Simulation summary

Al3In3P2Sb4 in P3m1
functional: r²SCAN
lowest Γ-point phonon frequency excluding acoustic modes (imaginary reported as negative): 29.13 1/cm

pyrite-type SiN2
functional: DFT-LDA
calculated E_g: 5.23 eV

CdMgBe2Se4 in I-4
functional: GGA-PBEsol
m_e*: 0.19 m0

GaCuNi in Amm2
functional: AM05
density of states within about 0.2 eV of the Fermi energy: 0.380 states/eV per atom

CuK4CsO2Se in P4/mmm, -0.75% uniaxial strain along [001]
functional: r²SCAN
unit cell dimension a: 5.313 Å
c-axis length: 9.243 Å
density: 2.951 g/cc
average nearest-neighbour interatomic distance: 2.503 Å
minimum first-shell distance around Cs: 2.845 Å
longest Cs bond length in the first coordination shell: 2.845 Å

GaLi3 in Fm-3m
functional: r²SCAN-L
average volume per atom: 15.5 A^3/atom

VCdO3 in Cmcm
functional: PET-OMat-S (machine-learned potential)
remark: without LO-TO splitting
top zone-centre optical mode: 920 1/cm

Sc4PSe3 in Pm-3m, +1% biaxial strain in the (111) plane
functional: TM
E_strain: 1.393 meV per atom
average in-plane normal stress (+ tensile, − compressive): 1.302 GPa

MoZrGe2Sb2 in P4mm
functional: GGA-PBEsol
remark: doubtful
intraband plasma frequency ω_p (E ∥ c): 2.417 eV
ρλ product along [001]: 35.78 10⁻¹⁶ Ω m²

Cu3K3P2 in R-3m, at 4 GPa
functional: LMBJ
calculated minimum direct band gap: 1.540 eV

Y2CSe in P63/mmc
functional: r²SCAN+D3(BJ)-ATM+SOC
remark: doubtful: the gap is so narrow that the bands may be crossed or inverted
calculated E_g: 0.12 eV

ordered Sr0.5Ca0.5 in R-3m
functional: DFT-LDA
formation energy from the elements: 0.02 eV/atom

ZnMo2C in P-6m2
functional: HSE
average volume per atom: 12.9 A^3/atom

GeSn2 in P3m1, +4.5% uniaxial strain along [0001]
functional: HSE
average volume per atom: 31.9 A^3/atom

Cs3Ag3Sb2 in R-3m
functional: PET-OMat-S (machine-learned potential)
formation energy from the elements: -0.36 eV/atom

Au2SiSe3 in Imm2
functional: HSE
average volume per atom: 24.5 A^3/atom